Simulation summary

We ran SCAN on TiRhCoCu [F-43m] (remark: doubtful: it includes the strain energy of another functional's geometry) and found that its formation energy is -0.38 eV/atom.
We ran PBEsol on Na2TlAsO4 [I-42m] and found that its formation energy is -1.51 eV/atom.
When BaMg2P2 [I4/mmm] is calculated with LDA (remark: doubtful: it includes the strain energy of another functional's geometry), the formation energy is -0.94 eV/atom.
When PbCO3 [Pmmn] is calculated with SCAN (remark: doubtful: it includes the strain energy of another functional's geometry), the formation energy is -1.47 eV/atom. In the lab, PbCO3 (cerussite, Pnma) shows a formation enthalpy of -699.2 kJ/mol (298.15 K).